First-principles data

Crystal & Functional & Energy at the lower step edge relative to the terrace [eV] \\
\hline
single Cr adatom at a close-packed step of Ag(100) & DFT (PBEsol) & -0.418 \\
single antimony adatom at an A-type step, with its square microfacet, on Al(111) & DFT (PBEsol) & -0.329 \\